First-principles data

When an isolated Mo adatom on Ir(110) is calculated with r²SCAN+rVV10 (remark: this method missed its lab check on metal adatoms; the program warned about an electronic state; the slab's magnetism may be an artefact), the atomic adsorption energy with respect to the isolated atom (negative means binding) is -5.900 eV.
We ran rev-vdW-DF2 on the loss of one H atom from adsorbed CH3NHCH to the Rh(111) surface, leaving CH3NHC* and H* and found that its transition-state C–H bond length for the bond being broken is 1.39 Å, its modulus of the imaginary harmonic frequency of the transition structure on a rigid slab is 485 cm⁻¹, its net Bader charge of the adsorbate at the transition state is -0.06 e and its ZPE(TS) − ZPE(reactant state) is -0.14 eV.
We ran ωB97M-V//ωB97X-D3(BJ) on the gas-phase dissociation Rh(acac)(C4H6)⁻ → Rh(C4H6)⁻ + acac (acac: acetylacetonato, ligand: butadiene) (remark: not checked against measurements; a ground state's spin is unsure) and found that its ΔE_diss(0 K) is 4.13 eV.
We ran r²SCAN-D4/SMD//B3LYP-D4 with no outer waters on the aqueous conversion of [Ni(C4H3O6)(H2O)3]⁻ (octahedral, triplet, ligand bound by 1 alcohol O and 2 carboxyl O, protonated at alcohol O) to [Ni(C4H3O6)(H2O)3]⁻ (octahedral, triplet, ligand bound by 1 alcohol O, 1 alcohol OH and 1 carboxyl O, protonated at coordinated alcohol O) (ligand, in any protonation state: L-tartrate) (remark: not checked against measurements) and found that its standard Gibbs energy difference (products − reactants) at 25 °C is 3.8 kJ/mol.
We ran LAK on r²SCAN geometries on an O atom (bonded to 1 Ga and 3 Zn at 1.85 to 2.42 Å) in amorphous phase of In-Ga-Zn-O with 1:1:4 cation stoichiometry (quenched structure 4, no defects) (remark: such values missed their lab check; a learned potential made the glass) and found that its oxygen-17 quadrupolar coupling C_Q is 2.53 MHz.
We ran DFT-r2SCAN on a Zn atom (bonded to 5 O; 3.63 Å from the defect) at interstitial H (charge +1; as a hydroxyl; nearest metals Zn at 2.4 Å, Zn at 2.5 Å, Zn at 2.6 Å, In at 2.7 Å and Zn at 2.9 Å) in amorphous InGaZnO4 (remark: such values missed their lab check; a learned potential made the glass; includes a lasting rearrangement of the glass) and found that its ⁶⁷Zn NMR quadrupolar coupling parameter C_Q is -9.6 MHz and its electric field gradient asymmetry parameter is 0.44.
When a metal with a share of the trapped electrons at interstitial H (charge -1; with two electrons trapped on metals) in amorphous phase of In-Ga-Zn-O with 1:2:1 cation stoichiometry is calculated with HSE06 ΔSCF on r²SCAN geometries (remark: not checked against measurements; a learned potential made the glass; without the cell's charged background, about 0.2 eV higher per unit of positive charge; some sites may ionize in a larger cell; most sites include a lasting rearrangement of the glass; most sites are probably less stable than at charge +1), the mean Ga 2p core-level binding-energy shift over 8 Ga sites (relative to the Ga mean in the defect-free film) is -0.60 eV, the Ga 2p BE shift vs. the defect-free film's Ga mean (lowest of 8 Ga sites) is -1.16 eV, the ΔBE(Ga 2p) relative to the Ga mean in the defect-free film (max of 8 Ga sites) is -0.09 eV, the mean In 3d core-level binding-energy shift over 14 In sites (relative to the In mean in the defect-free film) is -0.52 eV, the In 3d BE shift vs. the defect-free film's In mean (lowest of 14 In sites) is -1.04 eV and the ΔBE(In 3d) relative to the In mean in the defect-free film (max of 14 In sites) is 0.05 eV.
We ran PBEsol on r²SCAN geometries on dissolved Ag in Ta2C (space group P-3m1) (rich limits set by the pure elements or spontaneous vacancies, ignoring other compounds) (remark: not checked against measurements; a lower, disordered structure isn't counted; this route is in doubt) and found that its Ta-rich equilibrium activation enthalpy of interstitial diffusion, with its most stable site as the zero of energy is 6.95 eV and its C-rich equilibrium activation enthalpy of interstitial diffusion, with its most stable site as the zero of energy is 7.95 eV.
When originally unterminated anatase TiO2(101) in which 2.6 oxygen atoms per nm² have each been exchanged for 2 bromine (1.16 nm² surface cell) is calculated with RPBE//r²SCAN+rVV10, the modification-induced vacuum level shift, measured against the potential deep inside the slab is 0.82 eV.
When gaseous Ag(MeCp)⁻ (doublet, anion of: (methylcyclopentadienyl)silver) is calculated with ωB97X-D3(BJ), the Hirshfeld charge of the silver atom is -0.21 e, the Hirshfeld (stockholder) charge of the MeCp moiety is -0.79 e, the Hirshfeld spin population on the Ag atom is 0.89 and the sum of Hirshfeld atomic spin populations over the methylcyclopentadienyl (MeCp) ligand is 0.11.
When a 2-atom Cu cluster on bare NiSi(010), in the setting Pnma, whose b is the shortest axis (putative ground state, reactive adsorption included) is calculated with r²SCAN+rVV10 (remark: may include a change of the surface itself; it reacts with the surface, and a lower structure may well be missing; the thin slab distorts; the surface is metastable, as it has a lower form), the smallest Cu-Cu separation within the cluster is 2.75 Å, the shortest distance to a surface Si atom is 2.27 Å, the net Bader charge of the cluster is -0.07 e, the m_s of the cluster (Hirshfeld, net) is 0.0 Bohr magnetons and the cluster–substrate binding energy excluding the relaxation of the detached cluster (positive = bound) is 6.97 eV.
We ran r²SCAN+rVV10 on the reaction Ta(NtBu)(NMe2)3 → Ta(NtBu)(NMe2)2* + NMe2* (Ta(NtBu)(NMe2)3 = (tert-butylimido)tris(dimethylamido)tantalum) on clean (110) facet of Mo (1.12 nm² supercell) (remark: not checked against measurements) and found that its reaction energy to the adsorbed products, relative to the separated reactants is -4.50 eV.
We ran optB88-vdW//r²SCAN+rVV10 on acetone adsorbed on amorphous SiO2 with 4.1 OH per nm² (1.45 nm² cell) (remark: not checked against measurements; one patch of a glass that a learned potential made; the slab has a lower form) and found that its molecular ΔE_ads (negative for binding) is -1.30 eV.
We ran DFT-r2SCAN on substitutional Ga complexed with an interstitial C atom (Ga_Si–C_i) in silicon (total magnetic moment 1 μB for q = 0 and 0 μB for q = -1, metastable configuration at q = -1) and found that its mass-weighted atomic displacement between the relaxed 0 and -1 charge states is 0.67 amu^½ Å and its largest single-atom relaxation between charge states 0 and -1 is 0.03 Å.
When Al(iPr-amd)I adsorbed on Al/Ni-terminated NiAl(110) (iPr-amd: N,N'-diisopropylacetamidinate) is calculated with rev-vdW-DF2 (remark: a bond is so stretched that an adsorbate may be little more than its pieces; some starts fell apart, so it may be short-lived), the maximum Al–N bond distance in the adsorbate is 1.93 Å and the maximum C–N bond distance in the adsorbate is 1.46 Å.
When the reaction O-H* + Hf(MeCp)2Me2 → O-Hf(MeCp)Me2* + MeCpH (Hf(MeCp)2Me2 = dimethylbis(methylcyclopentadienyl)hafnium) at a full inhibitor layer of (dimethylamino)trimethylsilane (bound by SiMe3(NMe2) + H* → SiC3H9* + C2H7N; 2.5 per nm²), less one molecule per cell, on a-HfO2 with an OH site density of 6.7 sites/nm² (1.19 nm² surface unit cell, gas-phase pressure of 10 Pa) is calculated with transition-state theory on r²SCAN+rVV10 (remark: not checked against measurements; one patch of a glass that a learned potential made; with estimated vibrations), the log10(r_net / s⁻¹) per site at 150 °C, competing reactions neglected is -21.8, the log10(r_net / s⁻¹) per site at 250 °C, competing reactions neglected is -18.1 and the log10(r_net / s⁻¹) per site at 350 °C, competing reactions neglected is -15.6.